Calculated properties

Within r²SCAN+rVV10, a surface Ir atom (bonded to H and 9 Ir, and to Si of the adsorbate; 0.1 Å above the adsorbate-free surface's top heavy atom; one of 2 alike) beside reacted SiH2(NMe2)2 (split into C4H12N2Si (on Ir) and 2 × H (on Ir)) on clean Ir(111) (coverage 0.98 per nm²) (remark: other products may be lower) is found to have a bond length Ir-H of 1.79 Å, a shortest bond length Ir-Ir of 2.72 Å, a longest bond length Ir-Ir of 2.79 Å and a bond length Ir-Si (to the adsorbate) of 2.31 Å.